With HSE06 hybrid DFT, we obtain for InAsO3 in #160 a ΔEf of -1.43 eV per atom.
Calculations on HfTiNbPd in P4mm with r2SCAN meta-GGA yield a ΔEf of -0.34 eV per atom.